Calculated properties

Nb2V2CN3 (No. 156) was studied in hybrid DFT (HSE06) (remark: doubtful: it includes the strain energy of another functional's geometry), where its formation energy equals -0.98 eV per atom. Experiment gives MgS (Fm-3m) a formation enthalpy of -347 kJ/mol (298 K). Within hybrid DFT (HSE06), magnesium sulphide (No. 136) is found to have a formation energy of -1.53 eV per atom. BaSrCa4P2Sb2 (No. 107) was studied in DFT-PBEsol, where its formation energy equals -1.01 eV per atom. SnSeO5 (No. 15) was studied in WC, where its formation energy equals -0.65 eV per atom. Within DFT-PBEsol, MnFe2Ni3 (No. 38) is found to have a formation energy of 0.04 eV per atom. TaPt4 (No. 87) was studied in hybrid DFT (HSE06), where its formation energy equals -0.69 eV per atom. Within DFT (r2SCAN), Ag2SiTe3 (No. 36) is found to have a formation energy of -0.10 eV per atom. Ca2CuAl3 (P63/mmc) was studied in DFT-PBEsol, where its formation energy equals -0.31 eV per atom. TaNbP2 (No. 7) was studied in WC (remark: doubtful: it includes the strain energy of another functional's geometry), where its formation energy equals -1.05 eV per atom. Within hybrid DFT (HSE06), Ag3Ga2 (No. 148) (remark: doubtful: it includes the strain energy of another functional's geometry) is found to have a formation energy of 0.04 eV per atom. Within TM, CaGaAl2 (No. 62) (remark: doubtful: it includes the strain energy of another functional's geometry) is found to have a formation energy of -0.27 eV per atom. Within DFT-PBEsol, KHBr2 (No. 140) is found to have a formation energy of -1.15 eV per atom. Within DFT-PBEsol, TiTa2NbC4 (P4/mmm) is found to have a formation energy of -0.77 eV per atom. MgSc4C2S (No. 187) was studied in PET-OMat-S (machine-learned potential), where its formation energy equals -0.86 eV per atom. Rh5Si3 (No. 55) was studied in DFT-PBEsol, where its formation energy equals -0.81 eV per atom. Within MACE-MPA-0 (machine-learned potential), HfZr2Se2Te4 (No. 8) (remark: doubtful: it includes the strain energy of another functional's geometry) is found to have a formation energy of -1.03 eV per atom. Ca3Zn4 (No. 71) was studied in TM (remark: doubtful: it includes the strain energy of another functional's geometry), where its formation energy equals -0.14 eV per atom. FeTa2S6 (No. 12) was studied in r²SCAN+rVV10, where its formation energy equals -1.02 eV per atom. Within DFT (LDA), a sheet of LiSO3F (C2/m) (1 layer) (remark: doubtful: it includes the strain energy of another functional's geometry) is found to have a formation energy of -2.09 eV per atom. Ca6SeTe2S3 (No. 5) was studied in DFT-PBEsol, where its formation energy equals -1.94 eV per atom. ScIn2GaAl3N7 (No. 8) was studied in DFT (r2SCAN), where its formation energy equals -1.05 eV per atom. Ac2S2Te (No. 164) was studied in PET-MAD-S 1.6+D3(BJ) (machine-learned potential), where its formation energy equals -2.30 eV per atom. Mg2ZnHgSe4 (No. 8) was studied in DFT (LDA) (remark: doubtful: it includes the strain energy of another functional's geometry), where its formation energy equals -0.80 eV per atom. beta′-Mg9Si5 was studied in DFT (LDA), where its formation energy equals -0.14 eV per atom.